DFT results

Crystal  System  Method  Remark  Adsorption energy of the intact molecule, negative when bound [eV]
clean (110) facet of W  tricarbonyl(trimethylenemethane)ruthenium adsorbed on a full inhibitor layer of trimethoxy(propyl)silane (bound by Si(nPr)(OMe)3 → SiC5H13O2* + CH2O* + ½ H2; 2.0 per nm²), 1.48 nm² cell  rev-vdW-DF2//r²SCAN+rVV10  not checked against measurements  -0.58
clean (110) facet of Mo  diethylzinc adsorbed on a full inhibitor layer of (dimethylamino)trimethylsilane (bound by SiMe3(NMe2) → SiC5H14N* + ½ H2; 2.0 per nm²), less one molecule per cell,, 1.54 nm² cell  optB88-vdW//r²SCAN+rVV10  not checked against measurements  -1.80